When the gas-phase dissociative ionization e⁻ + In(NMe2) → In + NMe2⁺ (rearranged) + 2 e⁻ is calculated with r2SCAN-D4//ωB97X-D3(BJ) (remark: not checked against measurements), the thermochemical threshold energy at 0 K is 8.32 eV.
We ran r2SCAN+rVV10 on rescaled rev-vdW-DF2 geometries on a subsurface H interstitial in RuAl(110) (Al/Ru termination) (H adlayer at 10.5 at./nm² (8 at./cell), most weakly held atom buried at its energetically preferred site no more than 2.15 Å down, rest of the layer still on the surface) (remark: the same calculation in rev-vdW-DF2 missed its lab check on pure metals; the slab may have a lower magnetic state) and found that its energy relative to H on the surface is 1.01 eV.